Computed values

Task: estimate the AM05 result for Nb$_4$AsP$_3$ in #25.
Answer: near-Fermi-level density of states (DOS, window half-width ≈ 0.4 eV) 0.280 states/eV per atom

Task: estimate the DFT-PBE result for a (111)-oriented surface of fluorite-type cobalt disilicide in #225 (12.4 Å film).
Answer: near-Fermi-level density of states (DOS, window half-width ≈ 0.2 eV) 0.528 states/eV per atom

Task: estimate the DFT-PBE result for a (11$\bar{2}$0)-oriented surface of NbTaC$_2$ in #166 (6.3 Å film).
Answer: γ$_{surf}$ 3.17 J/m^2

Q: What does DFT-PBEsol give for gallium on the silicon site (Ga$_{Si}$) in CoRuSi$_2$ in #123 (1 in 16)?
A: The a is 2.882 angstrom, the cell length c is 5.530 angstrom, the mean distance between the dopant and its 14 nearest neighbours is 2.670 angstrom and the relative change in mean atomic volume is 0.545 %.